| Formula | System | Method | Remark | E_m − E_m(r2SCAN) for migration 10 Å from the lowest site [eV] |
|---|---|---|---|---|
| added silver atom in amorphous SiO2 of normal density made by bond switching | charge +1, mean over cells | RPA on r2SCAN's orbitals | not checked against measurements; the glass is a bond-switching model; from 1 of 2 cells | 0.00 |